Simulation summary

With r2SCAN, we obtain for Au2AgNiIn2 in C2 (+3% biaxial strain in the (010) plane) (remark: doubtful: two programs disagree under PBEsol) a longest center-to-vertex distance in the Au coordination polyhedron of 3.098 Å.

Calculations on Rb2AuCuSe2 in C2/m (-1% uniaxial strain along [100]) with r2SCAN yield a longest center-to-vertex distance in the Au coordination polyhedron of 2.637 Å and a ⟨ε_⊥⟩ of 0.319 %.

With r2SCAN, we obtain for CsKAuP in P21/m (at 4 GPa) a longest center-to-vertex distance in the Au coordination polyhedron of 2.393 Å and a volumetric change of -12.52 %.

With r2SCAN, we obtain for SrLaAuSTe2 in Cmcm (+1.6% biaxial strain in the (001) plane) a longest center-to-vertex distance in the Au coordination polyhedron of 2.770 Å and an out-of-plane strain ε_⊥ for the (001) orientation of -0.952 %.